Compound  Space group  Case  Theory  Result  measured
Li3Cr3NiO8  R-3m  -  PBE+U  length of lattice vector a 5.867 Å; c lattice constant 14.48 Å  -
hcp Cu  P63/mmc  -  PBEsol  length of lattice vector a 2.507 Å; c lattice constant 4.137 Å; crystallographic density Dx 9.376 g/cm3; avg. NN distance rNN 2.507 Å; smallest first-neighbour distance of copper 2.507 Å; maximum first-shell Cu–neighbour separation r_max 2.524 Å  Cu (fcc, Fm-3m): density = 8.89 g/cm³ (293 K)
tetragonal NiPdFeMn  P4mm  -  r²SCAN  length of lattice vector a 2.740 Å; c lattice constant 6.974 Å; crystallographic density Dx 8.750 g/cm3; avg. NN distance rNN 2.550 Å  -
monoclinic AlGa5N6  Cm  -1.6% biaxial strain parallel to (001)  PBEsol  length of lattice vector a 11.49 Å; length of lattice vector b 3.119 Å; c lattice constant 7.611 Å; crystallographic density Dx 5.790 g/cm3; avg. NN distance rNN 1.914 Å; smallest first-neighbour distance of aluminum 1.885 Å  -